Relaxed structures from a DFT study of Si on Al's site near the interface of Al2O3 on Si(001)

They can include metastable forms and reference structures, such as a clean host or a free molecule. Learned potentials proposed many of the starting structures, and made any amorphous part.

A periodic cell (Al53H4O93Si105, charge +1), relaxed in r2SCAN:
255
Lattice="10.8885 0 0 0 10.8885 0 0.0498 0.3116 31.9149" pbc="T T T"
O 1.467 4.245 0.009
O 4.04 7.06 0.093
Si 8.381 2.589 0.539
Si 0.267 5.298 0.539
Si 5.131 5.908 0.536
Si 6 10.432 0.492
Si 7.731 8.761 0.628
Si 10.695 0.418 0.673
Si 2.575 3.184 0.68
Si 3.041 8.21 0.71
Si 6.875 1.339 1.826
Si 1.398 6.944 1.837
Si 6.815 6.97 1.839
Si 1.438 1.539 1.934
Si 9.58 4.163 1.866
Si 9.493 9.683 1.877
Si 4.119 4.328 1.974
Si 4.301 9.668 1.976
Si 5.525 2.831 3.148
Si 2.843 0.147 3.222
Si 8.215 5.585 3.158
Si 0.038 8.308 3.178
Si 8.211 0.135 3.338
Si 0.018 2.846 3.31
Si 2.728 5.639 3.321
Si 5.539 8.266 3.361
Si 6.865 4.211 4.54
Si 1.422 9.671 4.549
Si 4.161 1.528 4.59
Si 1.391 4.233 4.642
Si 9.563 6.95 4.563
Si 9.573 1.496 4.675
Si 4.117 6.953 4.675
Si 6.881 9.639 4.695
Si 5.502 5.555 5.949
Si 0.076 0.122 5.962
Si 5.493 0.152 5.985
Si 2.778 2.863 5.965
Si 8.2 2.885 5.976
Si 0.028 5.604 5.97
Si 2.753 8.331 5.978
Si 8.246 8.28 6.007
Si 1.418 1.492 7.333
Si 6.855 1.515 7.35
Si 4.139 4.22 7.322
Si 9.565 4.239 7.339
Si 6.853 6.918 7.337
Si 1.403 6.96 7.338
Si 4.117 9.678 7.342
Si 9.61 9.663 7.337
Si 2.76 0.134 8.711
Si 8.239 0.14 8.687
Si 0.039 2.856 8.686
Si 5.483 2.877 8.697
Si 2.783 5.585 8.679
Si 8.214 5.583 8.714
Si 0.059 8.319 8.709
Si 5.487 8.299 8.686
Si 4.126 1.506 10.038
Si 1.407 4.225 10.03
Si 6.87 9.662 10.037
Si 9.576 1.499 10.086
Si 6.853 4.221 10.069
Si 4.139 6.933 10.067
Si 9.571 6.976 10.053
Si 1.399 9.668 10.094
Si 5.525 0.171 11.367
Si 2.748 2.843 11.387
Si 8.181 2.849 11.442
Si 0.048 5.607 11.372
Si 5.538 5.604 11.443
Si 2.763 8.285 11.423
Si 8.213 8.314 11.439
Si 0.032 0.132 11.476
Si 4.163 4.171 12.697
Si 9.542 4.285 12.713
Si 4.184 9.68 12.675
Si 1.405 1.513 12.811
Si 6.834 1.475 12.841
Si 1.382 6.927 12.788
Si 6.905 6.959 12.857
Si 9.522 9.674 12.855
Si 2.823 5.513 14.014
Si 10.844 2.935 14.064
Si 5.527 8.413 14.106
Si 2.854 10.982 14.064
Si 5.45 2.854 14.169
Si 8.273 5.565 14.234
Si 10.874 8.267 14.174
Si 8.153 0.139 14.284
Si 4.147 6.967 15.269
Si 1.442 4.188 15.372
Si 1.433 9.667 15.375
Si 9.499 1.653 15.532
Si 6.824 4.19 15.541
Si 4.1 1.464 15.561
Si 9.594 6.935 15.699
Si 6.765 9.67 15.724
Si 0.463 0.602 16.422
Si 2.163 2.28 16.573
Si 2.667 8.132 16.625
Si 5.681 5.895 16.653
Si 0.516 5.799 16.769
Si 7.95 2.725 17.047
Si 7.963 8.088 17.044
Si 5.59 0.42 17.096
O 1.572 7.009 17.189
O 6.842 6.89 17.323
O 6.96 1.378 17.519
H 4.879 5.353 17.768
O 3.591 8.725 17.8
H 0.159 0.322 17.857
O 2.201 2.352 18.24
O 0.427 5.031 18.22
O 8.499 8.747 18.418
O 8.271 3.342 18.486
O 5.197 0.365 18.743
Al 1.085 3.622 19.243
Al 1.613 0.85 19.279
O 1.51 10.024 19.295
Al 7.019 0.892 19.407
Al 3.729 8.278 19.457
O 8.782 0.615 19.608
O 2.529 4.674 19.573
O 5.433 7.628 19.6
O 0.35 2.056 19.691
Al 1.177 6.047 19.742
O 5.461 4.686 19.837
O 7.933 5.622 19.863
Al 8.646 9.648 19.939
Al 6.271 6.171 20.007
O 2.256 7.474 20.018
Al 7.608 3.786 20.14
O 10.7 7.202 20.098
O 6.58 2.288 20.337
Al 4.44 0.204 20.419
Al 0.861 8.775 20.354
O 6.908 10.182 20.357
O 2.895 1.048 20.511
Al 9.83 1.616 20.625
Al 3.927 4.424 20.559
O 0.328 4.671 20.598
Al 9.124 6.647 20.696
O 4.284 9.398 20.72
O 10.173 9.627 20.812
Al 6.025 8.713 20.977
O 8.08 8.116 21.093
O 9.07 3.15 21.169
O 4.139 3.042 21.635
O 6.113 6.621 21.777
O 5.208 0.736 21.946
O 10.609 0.939 22.05
O 3.413 5.496 21.993
Al 2.839 1.887 22.066
Al 5.851 2.501 22.07
O 6.93 4.058 22.07
Al 10.425 4.443 22.135
O 1.379 9.208 22.121
O 9.09 5.711 22.237
O 1.539 3.082 22.407
Al 10.653 10.044 22.513
Al 4.654 6.472 22.736
O 6.214 9.131 22.756
O 7.365 1.668 22.929
Al 8.21 8.45 22.885
Al 6.66 10.931 22.908
Al 8.324 3.121 22.975
Al 2.18 4.634 22.958
O 0.724 5.595 23.067
Al 7.223 5.583 23.085
O 9.996 8.318 23.191
O 2.204 0.863 23.343
O 3.982 7.966 23.276
O 8.339 10.218 23.275
Al 2.424 8.761 23.411
Al 0.436 1.83 23.495
O 10.068 3.183 23.454
Al 10.905 6.991 23.926
O 5.297 2.735 23.98
O 5.49 5.591 23.987
O 7.663 7.151 23.96
O 7.948 4.362 24.322
Al 4.992 9.166 24.283
O 10.756 10.824 24.253
O 3.004 4.132 24.419
O 5.718 10.822 24.513
O 1.459 7.834 24.587
Al 4.761 4.218 24.697
O 3.179 9.71 24.797
Al 9.145 10.477 24.839
Al 2.147 0.466 25.091
Al 5.084 1.43 25.101
O 1.05 2.071 25.297
O 10.257 6.183 25.36
Al 8.874 5.082 25.588
Al 7.404 7.684 25.629
O 3.455 1.58 25.723
O 5.716 8.285 25.667
O 8.56 9.043 25.723
Al 2.332 3.175 25.843
Al 2.058 8.518 26.146
O 8.581 0.575 26.241
O 1.418 10.255 26.435
O 4.506 4.365 26.484
O 1.871 4.96 26.512
O 7.765 6.142 26.481
O 5.896 2.033 26.571
O 9.902 4.246 26.802
O 3.447 7.465 26.793
Al 0.301 5.719 26.863
Al 3.406 5.72 27.061
Al 7.377 1.408 27.199
O 0.736 7.611 27.189
Al 5.176 8.147 27.431
Al 8.202 9.79 27.354
O 2.721 2.935 27.737
Al 4.75 2.9 27.678
O 7.246 8.339 27.732
Al 0.421 10.912 27.725
Al 9.694 3.015 28.001
O 9.976 9.664 27.951
O 7.982 2.712 28.166
Al 7.587 6.65 28.187
O 7.069 10.931 28.246
O 10.575 1.514 28.348
O 5.653 6.576 28.276
Si 10.658 8.179 28.4
O 4.672 9.486 28.357
O 0.533 5.286 28.648
O 9.506 7.058 28.593
O 4.438 1.402 28.777
Al 2.709 1.574 28.942
O 5.636 3.832 28.939
Al 1.906 4.218 28.909
O 3.317 5.301 28.851
O 1.803 10.964 28.915
Al 5.456 10.793 29.127
O 8.049 5.297 29.263
Al 4.995 5.43 29.433
Al 7.314 3.714 29.524
Al 9.873 5.448 29.642
O 9.955 3.558 29.677
O 0.596 8.58 29.687
O 1.631 2.695 29.89
Al 10.838 2.08 30.203
Al 1.404 9.945 30.334
O 5.686 10.934 30.84
O 0.373 0.385 31.004
O 5.58 5.564 31.027
O 7.583 3.213 31.13
O 10.364 6.077 31.165
H 8.199 8.7 31.153
O 2.571 9.5 31.449
H 3.438 2.883 31.503
O 9.798 1.977 31.853

A periodic cell (Al53H4O93Si105, charge +1), relaxed in HSE06:
255
Lattice="10.8885 0 0 0 10.8885 0 0.0498 0.3116 31.9149" pbc="T T T"
O 3.982 7.152 0.059
Si 5.066 6.005 0.529
Si 5.972 10.463 0.462
Si 10.682 0.464 0.622
Si 8.282 2.639 0.555
Si 2.551 3.335 0.628
Si 0.178 5.473 0.567
Si 2.963 8.317 0.621
Si 7.714 8.823 0.627
Si 6.802 1.384 1.831
Si 6.77 7.047 1.826
Si 1.377 7.056 1.848
Si 1.388 1.666 1.872
Si 9.546 4.207 1.853
Si 4.242 9.739 1.921
Si 9.472 9.753 1.866
Si 4.062 4.443 1.985
Si 5.469 2.904 3.135
Si 8.187 5.661 3.135
Si 2.814 0.259 3.164
Si 10.889 8.394 3.185
Si 8.178 0.199 3.322
Si 10.875 2.916 3.304
Si 2.675 5.728 3.336
Si 5.485 8.346 3.328
Si 6.839 4.278 4.514
Si 1.405 9.768 4.518
Si 4.124 1.6 4.579
Si 1.353 4.302 4.643
Si 9.533 7.016 4.554
Si 9.542 1.557 4.66
Si 4.091 7.033 4.668
Si 6.846 9.7 4.671
Si 0.055 0.192 5.947
Si 5.483 5.624 5.929
Si 5.47 0.22 5.964
Si 2.749 2.931 5.958
Si 8.177 2.952 5.956
Si 10.886 5.673 5.966
Si 8.214 8.344 5.99
Si 2.732 8.418 5.959
Si 1.4 1.553 7.324
Si 6.84 1.574 7.331
Si 4.128 4.282 7.304
Si 9.546 4.297 7.33
Si 1.39 7.029 7.318
Si 6.838 6.975 7.324
Si 4.107 9.743 7.33
Si 9.595 9.72 7.316
Si 2.751 0.194 8.697
Si 8.231 0.198 8.669
Si 0.027 2.915 8.675
Si 5.475 2.936 8.68
Si 2.776 5.65 8.658
Si 8.202 5.641 8.702
Si 0.048 8.379 8.692
Si 5.479 8.359 8.672
Si 4.126 1.557 10.022
Si 1.411 4.277 10.013
Si 9.572 7.025 10.037
Si 6.874 9.712 10.024
Si 9.574 1.548 10.074
Si 6.85 4.272 10.055
Si 4.139 6.986 10.053
Si 1.399 9.718 10.078
Si 5.53 0.221 11.35
Si 2.755 2.891 11.374
Si 8.183 2.898 11.426
Si 0.056 5.657 11.354
Si 5.542 5.654 11.428
Si 2.769 8.336 11.409
Si 8.221 8.361 11.425
Si 0.04 0.18 11.461
Si 4.179 4.212 12.685
Si 9.558 4.324 12.691
Si 4.2 9.723 12.663
Si 1.424 1.549 12.8
Si 6.842 1.52 12.826
Si 1.399 6.965 12.771
Si 6.919 6.998 12.843
Si 9.542 9.712 12.84
Si 10.864 2.972 14.038
Si 2.841 5.55 14.001
Si 5.547 8.453 14.092
Si 2.879 11.023 14.062
Si 5.47 2.9 14.165
Si 8.295 5.6 14.214
Si 10.903 8.304 14.159
Si 8.169 0.176 14.253
Si 4.182 6.991 15.255
Si 1.467 4.205 15.351
Si 1.476 9.683 15.369
Si 9.531 1.674 15.492
Si 6.866 4.219 15.538
Si 4.133 1.502 15.562
Si 9.631 6.958 15.671
Si 6.806 9.704 15.702
Si 0.487 0.616 16.395
Si 2.172 2.293 16.559
Si 5.733 5.936 16.643
Si 2.705 8.135 16.628
Si 0.545 5.806 16.756
Si 8.011 2.736 17.032
Si 8.024 8.124 17.017
Si 5.647 0.453 17.081
O 1.595 7.018 17.153
O 6.888 6.947 17.278
O 7.035 1.384 17.498
H 0.171 0.357 17.83
H 4.947 5.396 17.767
O 3.627 8.685 17.82
O 2.158 2.347 18.227
O 0.467 5.033 18.201
O 8.591 8.765 18.381
O 8.368 3.324 18.469
O 5.255 0.392 18.714
Al 1.668 0.837 19.308
Al 1.076 3.604 19.27
O 1.502 10.024 19.302
Al 7.11 0.879 19.385
Al 3.776 8.231 19.476
O 8.863 0.6 19.641
O 2.516 4.64 19.608
Al 1.187 6.039 19.73
O 5.473 7.56 19.666
O 0.427 2.016 19.813
O 5.447 4.668 19.801
O 7.972 5.567 19.869
Al 8.715 9.625 19.931
O 2.279 7.453 20.006
Al 7.737 3.728 20.145
Al 6.307 6.097 20.074
O 10.715 7.204 20.087
O 6.673 2.268 20.322
O 6.969 10.146 20.253
Al 4.535 0.201 20.403
Al 0.879 8.765 20.367
O 2.982 1.027 20.499
Al 3.944 4.383 20.549
O 0.283 4.685 20.565
Al 9.908 1.526 20.73
Al 9.154 6.616 20.7
O 4.353 9.398 20.677
Al 6.09 8.73 20.932
O 10.208 9.639 20.867
O 8.115 8.089 21.081
O 9.14 3.085 21.201
O 4.235 2.995 21.589
O 6.199 6.488 21.831
O 5.337 0.69 21.923
Al 2.928 1.892 22.048
O 3.465 5.423 22
Al 5.925 2.453 22.057
O 6.997 3.991 22.092
Al 10.452 4.458 22.13
O 1.394 9.1 22.121
O 10.617 0.893 22.231
O 9.105 5.679 22.238
O 1.624 3.123 22.334
Al 10.701 9.96 22.607
O 6.307 9.117 22.709
Al 4.741 6.327 22.766
Al 8.247 8.415 22.894
O 7.398 1.672 23.002
Al 8.399 3.096 23.013
Al 2.212 4.649 22.968
Al 6.776 10.912 22.972
Al 7.268 5.517 23.1
O 0.754 5.596 23.055
O 4.055 7.817 23.203
O 10.023 8.23 23.201
O 2.218 0.964 23.33
Al 2.489 8.592 23.346
O 8.478 10.19 23.308
O 10.16 3.222 23.45
Al 0.595 1.948 23.457
O 5.094 2.612 24.02
O 5.521 5.43 24.033
Al 0.045 6.946 23.976
O 7.658 7.109 23.957
Al 4.991 9.148 24.145
O 3.297 9.785 24.318
O 8.014 4.332 24.353
O 0.09 10.523 24.428
O 2.932 4.165 24.495
O 5.85 10.74 24.525
O 1.533 7.746 24.621
Al 4.705 4.128 24.796
Al 9.268 10.401 24.935
Al 2.123 11.101 24.974
Al 5.088 1.28 25.13
O 1.116 2.074 25.246
O 10.24 6.182 25.398
Al 8.833 5.144 25.629
Al 7.3 7.675 25.589
O 5.589 8.213 25.59
O 8.459 9.005 25.713
O 3.581 0.901 25.945
Al 2.052 3.393 25.886
O 8.522 0.578 26.162
Al 1.926 8.249 26.29
O 5.893 2.115 26.5
O 7.682 6.173 26.497
O 2.049 9.966 26.532
O 4.396 4.345 26.577
O 1.703 5.046 26.574
O 9.811 4.379 26.943
O 3.364 7.332 26.918
Al 0.168 5.79 27.037
Al 7.364 1.436 27.128
Al 3.26 5.594 27.243
O 0.538 7.615 27.259
Al 8.094 9.772 27.323
Al 5.09 8.064 27.353
O 2.653 2.776 27.498
Al 3.333 10.83 27.521
Al 4.617 2.791 27.683
O 7.006 8.355 27.7
O 9.651 9.632 28.041
Al 9.641 3.136 28.116
O 4.535 9.588 28.12
O 7.96 2.688 28.199
Al 7.459 6.691 28.195
O 7.014 10.948 28.174
O 5.525 6.552 28.323
Si 10.46 8.334 28.445
O 4.449 1.187 28.47
O 10.739 1.835 28.481
Al 1.634 1.887 28.589
O 9.346 7.113 28.675
O 0.424 5.447 28.869
O 2.098 11.123 28.877
O 5.53 3.739 28.982
O 3.195 5.256 29.056
Al 5.502 10.812 29.084
O 7.856 5.343 29.298
Al 7.24 3.694 29.529
Al 4.941 5.354 29.473
Al 9.662 5.6 29.716
O 0.539 8.701 29.651
O 9.724 3.72 29.818
Al 1.68 4.707 29.832
O 1.447 2.948 30.01
Al 1.373 10.117 30.155
Al 10.662 2.262 30.311
O 5.682 10.879 30.793
O 0.348 0.532 30.944
O 5.493 5.579 31.067
O 7.449 3.219 31.164
O 10.211 6.223 31.242
H 8.178 8.757 31.158
H 3.4 3.088 31.425
O 2.446 9.565 31.368
O 1.561 4.846 31.714
O 9.701 2.017 31.898

A periodic cell (Al53H4O93Si105, net moment 1 μB), relaxed in HSE06:
255
Lattice="10.8885 0 0 0 10.8885 0 0.0498 0.3116 31.9149" pbc="T T T"
O 3.987 7.149 0.042
Si 5.071 6.008 0.536
Si 5.981 10.466 0.466
Si 10.686 0.475 0.639
Si 8.283 2.639 0.564
Si 2.542 3.361 0.646
Si 0.171 5.482 0.576
Si 2.97 8.315 0.614
Si 7.72 8.832 0.632
Si 6.805 1.385 1.835
Si 9.543 4.212 1.85
Si 1.378 7.062 1.845
Si 6.774 7.053 1.829
Si 1.399 1.678 1.865
Si 4.244 9.741 1.916
Si 9.478 9.765 1.87
Si 4.069 4.444 1.989
Si 2.81 0.262 3.149
Si 5.47 2.906 3.129
Si 8.187 5.66 3.131
Si 10.892 8.399 3.18
Si 8.177 0.2 3.324
Si 10.879 2.92 3.287
Si 2.678 5.732 3.329
Si 5.485 8.352 3.328
Si 6.842 4.276 4.517
Si 1.409 9.771 4.518
Si 4.121 1.601 4.575
Si 1.355 4.303 4.639
Si 9.538 7.014 4.553
Si 9.548 1.562 4.658
Si 4.092 7.034 4.671
Si 6.845 9.704 4.679
Si 0.057 0.194 5.947
Si 5.485 5.623 5.93
Si 5.465 0.224 5.966
Si 2.749 2.933 5.957
Si 8.182 2.953 5.958
Si 10.89 5.672 5.967
Si 8.217 8.342 5.989
Si 2.731 8.419 5.96
Si 1.402 1.554 7.321
Si 6.843 1.575 7.327
Si 4.128 4.281 7.302
Si 9.553 4.293 7.329
Si 1.395 7.024 7.315
Si 6.842 6.973 7.321
Si 4.106 9.745 7.328
Si 9.597 9.72 7.311
Si 2.751 0.195 8.697
Si 8.233 0.197 8.666
Si 0.031 2.912 8.679
Si 5.477 2.935 8.677
Si 2.777 5.646 8.66
Si 8.206 5.639 8.7
Si 0.051 8.377 8.688
Si 5.481 8.358 8.668
Si 4.129 1.555 10.023
Si 1.415 4.274 10.019
Si 9.577 7.023 10.036
Si 6.876 9.71 10.023
Si 9.576 1.544 10.076
Si 6.854 4.27 10.055
Si 4.142 6.983 10.053
Si 1.401 9.716 10.079
Si 5.533 0.219 11.349
Si 2.759 2.889 11.375
Si 8.186 2.895 11.424
Si 0.059 5.654 11.354
Si 5.545 5.652 11.426
Si 2.772 8.334 11.407
Si 8.224 8.359 11.422
Si 0.041 0.177 11.46
Si 4.183 4.21 12.683
Si 9.56 4.321 12.689
Si 4.202 9.722 12.661
Si 1.427 1.546 12.797
Si 6.846 1.518 12.823
Si 1.403 6.963 12.769
Si 6.922 6.996 12.839
Si 9.544 9.709 12.838
Si 10.867 2.97 14.038
Si 2.845 5.548 13.999
Si 5.549 8.451 14.091
Si 2.881 11.019 14.062
Si 5.474 2.897 14.164
Si 8.298 5.597 14.213
Si 10.906 8.302 14.158
Si 8.173 0.174 14.254
Si 1.47 4.205 15.35
Si 4.185 6.989 15.256
Si 1.478 9.679 15.371
Si 9.535 1.672 15.495
Si 6.869 4.217 15.539
Si 4.137 1.5 15.561
Si 9.633 6.956 15.671
Si 6.808 9.701 15.701
Si 0.495 0.618 16.393
Si 2.178 2.295 16.556
Si 5.736 5.934 16.642
Si 2.706 8.131 16.628
Si 0.547 5.804 16.753
Si 8.013 2.735 17.031
Si 8.025 8.121 17.017
Si 5.649 0.451 17.077
O 1.599 7.014 17.164
O 6.888 6.946 17.287
O 7.035 1.383 17.502
H 0.185 0.365 17.833
H 4.948 5.397 17.767
O 3.624 8.685 17.824
O 2.159 2.349 18.227
O 0.465 5.032 18.203
O 8.59 8.761 18.385
O 8.366 3.32 18.473
O 5.256 0.392 18.715
Al 1.663 0.837 19.297
Al 1.077 3.603 19.265
O 1.501 10.022 19.308
Al 7.107 0.88 19.381
Al 3.77 8.232 19.477
O 8.86 0.599 19.642
O 2.518 4.641 19.606
Al 1.185 6.038 19.724
O 5.466 7.558 19.671
O 0.424 2.017 19.81
O 5.449 4.665 19.806
O 7.97 5.567 19.87
Al 8.712 9.624 19.93
O 2.276 7.452 20.011
Al 7.732 3.727 20.144
Al 6.306 6.097 20.073
O 10.713 7.202 20.087
O 6.671 2.266 20.324
O 6.968 10.145 20.254
Al 4.532 0.203 20.399
Al 0.875 8.763 20.369
O 2.978 1.027 20.493
Al 3.943 4.382 20.549
O 0.287 4.683 20.566
Al 9.905 1.528 20.726
Al 9.151 6.616 20.701
O 4.35 9.4 20.676
Al 6.086 8.731 20.932
O 10.203 9.634 20.866
O 8.11 8.087 21.083
O 9.137 3.086 21.201
O 4.231 2.993 21.588
O 6.198 6.483 21.832
O 5.334 0.689 21.921
Al 2.922 1.89 22.043
O 3.464 5.42 22
Al 5.921 2.452 22.06
O 6.995 3.989 22.094
Al 10.451 4.457 22.129
O 1.388 9.099 22.122
O 10.615 0.893 22.223
O 9.104 5.677 22.237
O 1.62 3.121 22.332
Al 10.693 9.959 22.607
O 6.302 9.115 22.707
Al 4.739 6.324 22.767
Al 8.243 8.412 22.897
O 7.398 1.67 23
Al 8.398 3.095 23.012
Al 2.21 4.646 22.968
Al 6.773 10.91 22.968
Al 7.266 5.515 23.103
O 0.752 5.594 23.057
O 4.05 7.815 23.199
O 10.019 8.226 23.2
O 2.215 0.96 23.324
Al 2.486 8.592 23.344
O 8.476 10.19 23.297
O 10.159 3.219 23.448
Al 0.591 1.942 23.456
O 5.098 2.612 24.016
O 5.519 5.427 24.032
Al 0.044 6.946 23.979
O 7.651 7.107 23.959
Al 4.99 9.148 24.143
O 3.299 9.788 24.308
O 8.015 4.331 24.352
O 0.078 10.529 24.421
O 2.931 4.158 24.491
O 5.851 10.74 24.521
O 1.531 7.749 24.62
Al 4.703 4.125 24.798
Al 9.259 10.408 24.931
Al 2.133 11.106 24.973
Al 5.095 1.281 25.132
O 1.12 2.071 25.24
O 10.236 6.183 25.4
Al 8.833 5.141 25.633
Al 7.293 7.674 25.595
O 5.58 8.21 25.585
O 8.446 9.011 25.699
O 3.586 0.9 25.939
Al 2.051 3.392 25.888
O 8.512 0.586 26.152
Al 1.923 8.25 26.293
O 5.894 2.123 26.498
O 7.677 6.168 26.495
O 2.053 9.968 26.522
O 4.391 4.346 26.574
O 1.701 5.048 26.566
O 9.813 4.374 26.938
O 3.36 7.332 26.915
Al 0.167 5.789 27.045
Al 7.364 1.442 27.133
Al 3.257 5.594 27.247
O 0.536 7.618 27.255
Al 8.087 9.774 27.314
Al 5.084 8.063 27.354
O 2.651 2.77 27.492
Al 3.332 10.835 27.524
Al 4.616 2.796 27.688
O 7.005 8.35 27.681
O 9.648 9.632 28.017
Al 9.639 3.141 28.125
O 4.535 9.59 28.115
O 7.957 2.694 28.2
Al 7.458 6.688 28.196
O 7.009 10.946 28.166
O 5.523 6.555 28.323
Si 10.456 8.34 28.442
O 4.452 1.188 28.464
O 10.731 1.834 28.477
Al 1.625 1.889 28.589
O 9.343 7.116 28.667
O 0.426 5.453 28.864
O 2.096 11.125 28.869
O 5.528 3.746 28.979
O 3.193 5.259 29.05
Al 5.501 10.814 29.09
O 7.858 5.344 29.294
Al 7.237 3.698 29.539
Al 4.936 5.36 29.483
O 0.531 8.718 29.642
Al 9.664 5.605 29.724
O 9.729 3.729 29.815
Al 1.678 4.715 29.846
O 1.442 2.954 29.997
Al 1.374 10.126 30.165
Al 10.663 2.265 30.32
O 5.686 10.886 30.791
O 0.358 0.54 30.948
O 5.505 5.584 31.067
O 7.454 3.212 31.162
O 10.208 6.237 31.24
H 8.188 8.755 31.165
O 2.473 9.549 31.336
H 3.377 3.147 31.415
O 1.552 4.872 31.695
O 9.7 2.021 31.881
